Calculated properties

α-cristobalite SiO2(101) with a single-silanol density of 4.9 nm⁻², band of the Si-O stretch of OH bonded to Si (mixed with the bend of OH bonded to Si; motion of the slab's own bonds; the lower in wavenumber of 2 such; 2 modes per cell) at the reacting site before the step O-SiMe3* + SiH(NMe2)3 → O-SiH(NMe2)2* + SiMe3(NMe2) (earlier: SiMe3(NMe2) binds at O-H and loses NMe2 as HNMe2), 1.6 nm² cell
functional: r2SCAN+rVV10
mean bond length ⟨r⟩ of the stretching bonds: 1.631 Å
Cartesian interatomic force constant along the bond: 26.1 eV/Å²
relative weight of the specified vibration in the band: 55 %